Calculated properties

hafnium tantalum silicide Hf$_{2}$TaSi$_{6}$ [C222]
functional: rMS-RPBEl
electronic density of states near the Fermi level (within about 0.2 eV): 0.261 states/eV per atom

IrRh3 [P-6m2]
functional: v2-sregTM
electronic density of states near the Fermi level (within about 0.2 eV): 1.540 states/eV per atom
avg. Fermi velocity v$_{F}$: 3.969 10⁵ m/s